r2SCAN meta-GGA predicts that Ge₃V₂Zr₃ (space group No. 193) (remark: The state that began with all its spins parallel has lost its moments, and lies 117 meV per spin above this order in r2SCAN, which is far less than parallel spins do in the model. So its spins don't follow the model, and none of these values can be relied on) has a slowest magnon speed of 130 km/s.

HSE06 with spin–orbit coupling predicts that holes in rhombohedral Sb₂Se₃ has a Seebeck coefficient at 300 K (doping 1e+21 per cm³) of 38 μV/K.